Formula  Space group  Theory  Calculated band gap E_g [eV]
CuLiSi2B12  P-1  HSE06  2.2